crystal & symmetry & case & method & net spin moment [Bohr magnetons per atom] \\
\hline
GeReSe4 & P3m1 & at 0.5 GPa & DFT-PBE & 0.12 \\